* SrGeP2 [I-42d]: r2SCAN meta-GGA energy of formation -0.7 eV per atom
* RbCdSb [P4/nmm]: r2SCAN+rVV10 energy of formation -0.5 eV per atom
* In2Sn17 [C2]: r2SCAN meta-GGA energy of formation 0.1 eV per atom
* FeNiSb2 [P-3m1]: r2SCAN meta-GGA energy of formation 0.0 eV per atom